LAK ΔSCF on r2SCAN geometries run on glassy InGaZnO4, nearest metal to an H on metal at an O vacancy holding one H (charge -1; with two electrons trapped on metals) (remark: not checked against measurements; a learned potential made the glass; without the cell's charged background, about 0.2 eV higher per unit of positive charge; some sites may ionize in a larger cell; some sites include a lasting rearrangement of the glass; most sites are probably less stable than at charge +1) finished: core-level Zn 2p binding-energy shift (relative to its element's mean in the defect-free film, mean over 24 sites where that is Zn) = 0.01 eV, core-level Zn 2p binding-energy shift (relative to its element's mean in the defect-free film, lowest of 24 sites where that is Zn) = -0.56 eV, core-level Zn 2p binding-energy shift (relative to its element's mean in the defect-free film, highest of 24 sites where that is Zn) = 0.53 eV, core-level Zn 2p binding-energy shift (relative to its element's mean in the defect-free film, mean over the 16 sites where it's bonded to 3 O and 1 H) = 0.07 eV, core-level Zn 2p binding-energy shift (relative to its element's mean in the defect-free film, mean over the 7 sites where it's bonded to 4 O and 1 H) = -0.14 eV